DFT results

Crystal & Symmetry & Case & Functional & Remark & Result \\
\hline
BaSrTi2Si2O10 & Pc & (110) surface & r2SCAN meta-GGA & perhaps lowered by a distortion & γ$_{surf}$ 0.8 J m-2 \\
trigonal Hf$_2$Pt$_2$N & P-3m1, no. 164 & - & r2SCAN meta-GGA & - & modulus of rigidity 59 GPa; Young's modulus of elasticity 159 GPa \\
orthorhombic V$_3$Tc$_2$Al & Cmmm, no. 65 & - & r2SCAN meta-GGA & - & enthalpy of formation -0.4 eV per atom \\
rhombohedral Ni$_4$Ga$_3$Ge$_4$ & R-3m, no. 166 & H interstitial & DFT-LDA & - & H–host binding energy for a single guest atom -0.59 eV; V(host + one H atom) − V(host) 3.3 Å^3; total magnetic moment of the cell with one extra H atom relative to the pristine cell 0.00 Bohr magnetons \\
monoclinic Zn$_5$O$_4$F$_2$ & Cm, no. 8 & - & r2SCAN meta-GGA & - & cell volume per atom 13 Å³ per atom \\
tetragonal Pt$_4$Zn$_{11}$Al & P-42m, no. 111 & - & r2SCAN meta-GGA & - & D$_{calc}$ 11.33 g/cm³; signed distance to the hull of all other phases (positive above) 16 meV atom⁻¹; cohesive energy per atom 3.13 eV per atom; DOS at the Fermi level 0.19 per eV per atom \\
orthorhombic Li$_2$SrBr$_4$ & Imma, no. 74 & - & r²SCAN+U, scaled to measurement & - & r2SCAN+U-derived photon energy of Mn(II) emission 2.06 eV \\
Ta2CdC & P-3m1 & - & r2SCAN meta-GGA & - & total magnetic moment per atom 0.0 μ_B/atom \\
Tl6Mo2O9 & Fm-3m & - & r2SCAN meta-GGA & - & total magnetic moment per atom 0.0 μ_B/atom \\
MgHfZr4N6 & Cmmm & (001) surface & r2SCAN meta-GGA & - & γ$_{surf}$ 1.5 J m-2 \\
orthorhombic ZnSeO$_3$ & Pnma, no. 62 & N dopant on an O site & the study of a defect in HSE06 (with r²SCAN's lattice and size correction) & - & depth of the defect donor level from the conduction band edge (HSE06 hybrid functional) 4.19 eV; defect acceptor charge transition level (CTL) relative to E$_V$ from the HSE06 hybrid functional 1.87 eV; HSE06 trap depth of the deepest defect level, relative to the nearest band edge 1.87 eV \\
trigonal TlIn$_6$Al$_8$IrO$_{24}$ & P-3m1, no. 164 & - & r²SCANh & - & total magnetic moment per atom 0.0 μ_B/atom \\